First-principles data

r2SCAN meta-GGA predicts that CaNiN in P42/mmc has a net spin moment of 0.00 μB/atom.